Calculated properties

amorphous In-Zn oxide (In:Zn = 2:1), O atom (neighbours In at 2.06 Å (which has 5 O), In at 2.09 Å (6 O), In at 2.15 Å (6 O)), defect-free, quenched sample 7 by HSE06 ΔSCF on r²SCAN geometries (remark: not checked against measurements; a learned potential made the glass) → O 1s XPS binding energy shift vs. the mean over O atoms in the defect-free film -0.14 eV
amorphous phase of In-Ga-Zn-O with 2:1:2 cation stoichiometry, O atom (neighbours Zn at 1.95 Å (which has 5 O), Ga at 1.95 Å (5 O), In at 2.06 Å (6 O); 2.4 Å from the defect) at interstitial H (charge -1; as H on metal; nearest metals Ga at 1.7 Å, In at 1.8 Å, Zn at 3.0 Å, In at 3.0 Å and Zn at 3.1 Å) by LAK ΔSCF on r²SCAN geometries (remark: not checked against measurements; a learned potential made the glass; usually not the lowest form at this charge; includes a lasting rearrangement of the glass; without the cell's charged background, about 0.2 eV higher per unit of positive charge) → O 1s XPS binding energy shift vs. the mean over O atoms in the defect-free film -0.66 eV
beta-Ga2O3 in C2/m, Au on Ga's site, charge -2, on the Ga site with 6 O at 1.94 to 2.07 Å, atom: O with 2 Ga at 1.79 Å, 2.0 Å from the defect by PBEsol ΔSCF on r²SCAN geometries (remark: such values missed their lab check) → O 1s binding energy shift with respect to the corresponding site in the pristine bulk -1.73 eV, O 1s binding energy minus its site-averaged value in the defect-free lattice -1.63 eV
adsorbate-free Ir (111) facet, O atom (bonded to C; one of 3 alike) of intact adsorbed Co(CO)3(NO), coverage 0.98 × 10¹⁴ cm⁻² by RPBE ΔSCF on r²SCAN+rVV10 geometries (remark: not checked against measurements; at best metastable, as a reacted form is lower) → BE(O 1s) + Φ(adsorbate-free surface) − BE(O 1s, O bonded to C in Co(CO)₃(NO) gas) -3.24 eV
amorphous Ga-Zn oxide (Ga:Zn = 1:2), O atom (neighbours Ga at 1.83 Å (which has 4 O), Ga at 1.83 Å (4 O), Zn at 2.00 Å (5 O)), defect-free, quenched sample 4 by r²SCAN ΔSCF (remark: not checked against measurements; a learned potential made the glass) → O 1s XPS binding energy shift vs. the mean over O atoms in the defect-free film 0.14 eV
a-ZrO₂/a-Al₂O₃ stack, O atom (bonded to 3 Zr at 2.02 to 2.15 Å; 2.8 Å from the defect's centre; 4.3 Å into the amorphous ZrO2 from the interface) at an O vacancy (charge +2; 5.6 Å into the amorphous ZrO2 from the interface) in a stack by PBEsol ΔSCF on HSE06 geometries (remark: atoms' shifts narrowly missed their lab check; one small model of the interface; includes a wider rearrangement of the stack) → O 1s CLS vs. mean BE inside defect-free a-ZrO₂ 0.11 eV, O 1s ΔBE (initial-state part, ref. mean BE inside a-ZrO₂ without the defect) 0.08 eV, final-state contribution to the O 1s core-level shift relative to the mean line inside defect-free amorphous ZrO₂ 0.03 eV
a-Al₂O₃/a-InGaZn₄O₇ stack, O atom (bonded to 1 H at 0.97 Å and 2 Al at 1.87 to 1.88 Å; bonded to the added H; 2.7 Å into the amorphous Al2O3 from the interface) at an O vacancy with added 2 H (charge +4; 1.6 Å into the amorphous Al2O3 from the interface) in a stack by PBEsol ΔSCF on HSE06 geometries (remark: atoms' shifts narrowly missed their lab check; one small model of the interface; includes a wider rearrangement of the stack; atoms move off their sites; the passivant doesn't stay bonded at the defect) → O 1s CLS vs. mean BE inside defect-free a-Al₂O₃ 2.28 eV, O 1s ΔBE (initial-state part, ref. mean BE inside a-Al₂O₃ without the defect) 1.91 eV, final-state contribution to the O 1s core-level shift relative to the mean line inside defect-free amorphous Al₂O₃ 0.37 eV
amorphous Al₂O₃ layer between (110)-oriented molybdenum electrodes with an additional 6.2 oxygen atoms per square nanometre, O atom (bonded to 1 Al at 1.78 Å, 2 Mo at 2.02 to 2.15 Å and 1 La at 2.35 Å; bonded to the added La; 1.4 Å outside the electrode's outer plane) at La on Mo's site (0.6 Å outside the electrode's outer plane) in a stack by LAK ΔSCF on r²SCAN geometries (remark: atoms' shifts narrowly missed their lab check; one small model of the interface; the stack has a lower, rebuilt form; the shift's zero is unsure by a few tenths of an eV) → O 1s CLS vs. the mean BE 3–5.5 Å from the metal in defect-free a-Al₂O₃ -1.33 eV
hydroxylated hexagonal La₂O₃(0001) (10.0 OH/nm²), O atom (in C5H7O2; bonded to C, and to 2 La of the surface) of reacted acetylacetone (enol) (split into C5H7O2 (on La) and H (on O)), coverage 0.83 × 10¹⁴ cm⁻² by HSE06 ΔSCF on r²SCAN+rVV10 geometries (remark: its lab check passed, but had no case like this; one of several forms of this termination; the surface is metastable, as it has a lower form; the substrate's O line converged slowly; other products may be lower; a little less sure, as it converged slowly) → O 1s binding energy shift relative to the substrate peak 3.27 eV
La-doped HfO₂/SiO₂/Si(001), O atom (bonded to 2 Si at 1.66 to 1.67 Å and 1 La at 2.71 Å; 2.5 Å from the defect's centre; at the SiO2/HfO2 interface nearest the channel's upper face) at an O vacancy with added F (charge +1; at the SiO2/HfO2 interface nearest the channel's upper face) in a stack by HSE06 ΔSCF (remark: atoms' shifts narrowly missed their lab check; one small model of the interface) → shift in the oxygen 1s binding energy from its average in the interior of the amorphous SiO₂ on the channel's upper face in the structure without the defect 0.98 eV
non-crystalline InGaZnO₄, O atom (of a hydroxyl; neighbours In at 2.21 Å (which has 6 O), In at 2.22 Å (6 O), Ga at 2.23 Å (5 O); H at 0.965 Å; 0.96 Å from the defect) at interstitial H (charge +1; as a hydroxyl; nearest metals Ga at 2.6 Å, In at 2.7 Å, In at 2.7 Å, Ga at 3.0 Å and Zn at 3.4 Å) by HSE06 ΔSCF on r²SCAN geometries (remark: a learned potential made the glass; includes a lasting rearrangement of the glass; without the cell's charged background, about 0.2 eV higher per unit of positive charge) → O 1s XPS binding energy shift vs. the mean over O atoms in the defect-free film 1.09 eV
monoclinic ZrO2(010) between TiN(001) electrodes with 5.5 more O per nm², O atom (bonded to 3 Zr at 2.10 to 2.26 Å and 1 Y at 2.25 Å; bonded to the added Y; 4.5 Å into the monoclinic ZrO2(010) from the electrode's outer plane) at Y on Zr's site (2.9 Å into the monoclinic ZrO2(010) from the electrode's outer plane) in a stack by PBEsol ΔSCF on r²SCAN geometries (remark: atoms' shifts narrowly missed their lab check; one small model of the interface) → O 1s binding energy shift with respect to the same atom without the defect -0.11 eV, ΔE_B^initial(O 1s) vs. the same atom without the defect -0.20 eV, core-hole screening contribution to the O 1s shift with respect to the same atom in the absence of the defect 0.09 eV
rhombohedral LaAlO3 in R-3c, Ni on Al's site, charge +1, atom: O with 1 Ni at 1.88 Å, 1 Al at 1.98 Å and 4 La at 2.50 to 2.90 Å, 1.9 Å from the defect by PBEsol ΔSCF on r²SCAN geometries (remark: such values missed their lab check; less sure, as charge may have moved towards the hole) → change in oxygen 1s binding energy from its perfect-crystal value 0.15 eV
hydroxyl-terminated α-Al₂O₃(0001) at a bridging OH coverage of 15.3 nm⁻², O atom (in C6H14AlO2; bonded to C and Al; accepting an H bond from O; one of 2 alike) of the adsorbed product of the step O-H* + Al(OiPr)3 → O-Al(OiPr)2* + iPrOH, coverage 0.73 × 10¹⁴ cm⁻² by HSE06 ΔSCF on r²SCAN+rVV10 geometries (remark: not checked against measurements; the product may have lower forms) → core-level O 1s binding-energy shift (relative to O bonded to C and Al in gaseous Al(OiPr)3) -2.21 eV
3C-gallium monophosphide, O-vacancy pair (O_P–Vac_Ga), charge -2, atom: O with 3 Ga at 1.99 Å, part of the defect by HSE06 ΔSCF on r²SCAN geometries (remark: such values missed their lab check; one k-point can split like atoms by about 0.3 eV) → O 1s BE shift referenced to the oxygen-on-phosphorus defect with charge +1 -0.82 eV
indium zinc oxide (amorphous, 1 In per 5 Zn), O atom (of a hydroxyl; neighbours Zn at 2.03 Å (which has 4 O), In at 2.24 Å (6 O), In at 2.26 Å (5 O); H at 1.011 Å; 1.01 Å from the defect) at interstitial H (charge +1; as a hydroxyl; nearest metals Zn at 2.3 Å, Zn at 2.4 Å, In at 2.5 Å, In at 2.7 Å and Zn at 2.9 Å) by LAK ΔSCF on r²SCAN geometries (remark: a learned potential made the glass; without the cell's charged background, about 0.2 eV higher per unit of positive charge) → O 1s XPS binding energy shift vs. the mean over O atoms in the defect-free film 1.29 eV
sandwich of m-phase HfO₂(010) between tungsten (110) slabs (oxygen content raised by 5.6 atoms per nm²), O atom (bonded to 1 W at 1.96 Å and 2 Hf at 2.04 to 2.36 Å; 2.4 Å from the defect's centre; 2.2 Å into the monoclinic HfO2(010) from the electrode's outer plane) at interstitial O (1.3 Å outside the electrode's outer plane) in a stack by r²SCAN ΔSCF (remark: atoms' shifts narrowly missed their lab check; one small model of the interface) → O 1s binding energy shift with respect to the same atom without the defect -0.22 eV
fluorinated (001)-oriented m-HfO₂ slab with 7.6 bridge-bonded F atoms per nm², O atom (in C5HF6O2; bonded to C, and to Hf of the surface; one of 2 alike) of reacted hexafluoroacetylacetone (enol) (split into C5HF6O2 (on Hf) and H (on O)), coverage 0.95 × 10¹⁴ cm⁻² by PBEsol ΔSCF on r²SCAN+rVV10 geometries (remark: not checked against measurements; one of several forms of this termination; the surface is metastable, as it has a lower form; other products may be lower) → O 1s CLBE shift referenced to the O bonded to C in the free Hhfac molecule -1.08 eV
amorphous In-Ga-Zn oxide (In:Ga:Zn = 5:1:3), O atom (of a hydroxyl; neighbours Ga at 1.91 Å (which has 5 O), Zn at 2.00 Å (4 O), Zn at 2.10 Å (5 O); H at 1.102 Å; 1.1 Å from the defect) at interstitial H (charge -1; as a hydroxyl; nearest metals Ga at 2.3 Å, Zn at 2.4 Å, In at 2.7 Å, Zn at 2.8 Å and In at 2.9 Å) by LAK ΔSCF on r²SCAN geometries (remark: a learned potential made the glass; it may ionize in a larger cell; metals trap two of the electrons, and in HSE06 such forms are almost never as stable as charge +1; includes a lasting rearrangement of the glass; without the cell's charged background, about 0.2 eV higher per unit of positive charge) → O 1s XPS binding energy shift vs. the mean over O atoms in the defect-free film 0.75 eV
SiO₂(101) (α-cristobalite, single SiOH: 4.9 nm⁻²), O atom (in C10H10O3Y; bonded to O and C; one of 2 alike) of the adsorbed product of the step O-Y(C5H5)2* + O3 → O-Y(C5H5)(C5H5O3)* (earlier: YCp3 binds at O-H and loses Cp as CpH), coverage 0.61 × 10¹⁴ cm⁻² by PBEsol ΔSCF on r²SCAN+rVV10 geometries (remark: not checked against measurements; the product may have lower forms; less sure, as electrons probably drifted into a level that the hole pulls down) → O 1s binding energy shift relative to O bonded to O in gas-phase O₃ -2.94 eV
β-Si3N4(0001) with 6.0 OH and 6.0 NH per nm², O atom (bonded to N and Si of the surface; accepting an H bond from O) of adsorbed atomic O, coverage 0.67 per nm² by PBEsol ΔSCF on r²SCAN+rVV10 geometries (remark: not checked against measurements; the surface is metastable, as it has a lower form; a bond of the surface opens; less sure, as electrons probably drifted into a level that the hole pulls down) → O 1s binding energy shift relative to O bonded to 2 H in gas-phase H₂O -1.33 eV
SiO₂ on Si₀.₇₅Ge₀.₂₅(110) biaxially strained to the Si lattice constant, added O atom (bonded to 1 H at 0.97 Å and 1 Si at 1.60 Å with an angle of 120°; 4.8 Å into the amorphous SiO2 from the interface) at a Si dangling bond (backed by three O) with added OH (charge 0; 4.5 Å into the amorphous SiO2 from the interface) in a stack by r²SCAN ΔSCF on HSE06 geometries (remark: atoms' shifts narrowly missed their lab check; one small model of the interface) → O 1s CLS vs. mean BE inside defect-free a-SiO₂ -0.38 eV
amorphous Ga-Zn oxide (Ga:Zn = 2:1), O atom (of a hydroxyl; neighbours Ga at 1.88 Å (which has 5 O), Zn at 2.01 Å (5 O); H at 0.972 Å; 0.97 Å from the defect) at interstitial H (charge -1; as a hydroxyl; nearest metals Ga at 2.4 Å, Zn at 2.5 Å, Zn at 2.7 Å, Ga at 3.2 Å and Ga at 3.2 Å) by LAK ΔSCF on r²SCAN geometries (remark: a learned potential made the glass; metals trap two of the electrons; without the cell's charged background, about 0.2 eV higher per unit of positive charge) → O 1s XPS binding energy shift vs. the mean over O atoms in the defect-free film 1.34 eV
bare In₀.₅Ga₀.₅As (110) substrate, O atom (in OH; bonded to H, and to Ga of the surface; accepting an H bond from O) of reacted H2O2 (split into OH (on As) and OH (on Ga)), coverage 0.69 × 10¹⁴ cm⁻² by PBEsol ΔSCF on r²SCAN+rVV10 geometries (remark: not checked against measurements; the alloy is an ordered stand-in; other products may be lower) → O 1s core-level shift (CLS) referenced to the O with H and O as bonded neighbors in isolated gas-phase H₂O₂ -5.25 eV
indium zinc oxide (amorphous, 1 In per 2 Zn), O atom (neighbours Zn at 2.03 Å (which has 4 O), In at 2.09 Å (4 O), In at 2.11 Å (5 O); 2.53 Å from the defect) at an O vacancy holding one H (charge +1; as H on metal; the missing O was bonded to 2 In and 1 Zn; nearest metals Zn at 1.8 Å, In at 2.0 Å, In at 2.3 Å, In at 3.2 Å and Zn at 3.5 Å) by r²SCAN ΔSCF (remark: not checked against measurements; a learned potential made the glass; without the cell's charged background, about 0.2 eV higher per unit of positive charge) → O 1s XPS binding energy shift vs. the mean over O atoms in the defect-free film 0.35 eV
amorphous Ga-Zn oxide (Ga:Zn = 5:1), O atom (neighbours Ga at 1.85 Å (which has 4 O), Ga at 1.85 Å (4 O), Zn at 1.99 Å (5 O)), defect-free, quenched sample 6 by LAK ΔSCF on r²SCAN geometries (remark: not checked against measurements; a learned potential made the glass) → O 1s XPS binding energy shift vs. the mean over O atoms in the defect-free film -0.01 eV
a-HfO₂/a-InGa₃Zn₂O₈ stack, O atom (bonded to 3 Hf at 2.02 to 2.29 Å; 2.1 Å from the defect's centre; 5.6 Å into the amorphous HfO2 from the other interface) at an O vacancy (charge +2; 5.8 Å into the amorphous HfO2 from the interface) in a stack by r²SCAN ΔSCF on HSE06 geometries (remark: atoms' shifts narrowly missed their lab check; one small model of the interface) → O 1s binding energy shift with respect to the same atom without the defect 0.57 eV
Al2SiO5 on GaN(0001), O atom (bonded to 1 Si at 1.62 Å and 2 Al at 1.81 to 2.09 Å; 3.1 Å from the defect's centre; 3.1 Å into the amorphous Al2SiO5 from the interface at the Ga face (0001) of GaN) at a Ga dangling bond (backed by three N) with added OH (charge 0; 0.2 Å into the amorphous Al2SiO5 from the interface at the Ga face (0001) of GaN) in a stack by HSE06 ΔSCF (remark: atoms' shifts narrowly missed their lab check; one small model of the interface) → O 1s CLS vs. mean BE inside defect-free a-Al₂SiO₅ -0.06 eV
SiO₂ on 4H-SiC(0001) and (000-1), O atom (bonded to 2 Si at 1.61 to 1.75 Å with an angle of 127°; 2.6 Å from the defect's centre; 0.8 Å into the amorphous SiO2 from the interface at the Si face (0001) of 4H-SiC) at a C vacancy (charge -2; 1.3 Å into the 4H-SiC from the interface at the Si face (0001) of 4H-SiC) in a stack by PBEsol ΔSCF on HSE06 geometries (remark: atoms' shifts narrowly missed their lab check; one small model of the interface) → O 1s CLS vs. mean BE inside defect-free a-SiO₂ -2.71 eV, O 1s ΔBE (initial-state part, ref. mean BE inside a-SiO₂ without the defect) -1.69 eV, final-state contribution to the O 1s core-level shift relative to the mean line inside defect-free amorphous SiO₂ -1.02 eV
a-SiO₂/β-Ga₂O₃(001), O atom (bonded to 3 Ga at 1.84 to 1.96 Å; 5.1 Å into the β-Ga2O3 from the interface) in a stack by r²SCAN ΔSCF on HSE06 geometries (remark: atoms' shifts narrowly missed their lab check; one small model of the interface) → shift in the oxygen 1s binding energy from its average in the interior of the beta-Ga₂O₃ -0.01 eV
indium zinc oxide (amorphous, 1 In per 3 Zn), O atom (neighbours Zn at 1.90 Å (which has 4 O), Zn at 1.95 Å (4 O), Zn at 1.97 Å (4 O), Zn at 2.05 Å (4 O)), sample 7, generated by quenching, no defect introduced by HSE06 ΔSCF on r²SCAN geometries (remark: not checked against measurements; a learned potential made the glass) → O 1s XPS binding energy shift vs. the mean over O atoms in the defect-free film -0.01 eV
(100)-oriented orthorhombic HfO₂ on amorphous Al₂O₃, O atom (bonded to 3 Al at 1.83 to 1.92 Å and 1 Hf at 2.38 Å; 0.8 Å into the amorphous Al2O3 from the interface) in a stack by PBEsol ΔSCF on HSE06 geometries (remark: atoms' shifts narrowly missed their lab check; one small model of the interface) → O 1s binding energy shift relative to the average inside the amorphous Al₂O₃ 0.08 eV, initial-state contribution to the O 1s core-level shift relative to the mean line inside the amorphous Al₂O₃ 0.42 eV, final-state screening component of the O 1s XPS shift from the mean line in the bulk-like region of the amorphous Al₂O₃ -0.34 eV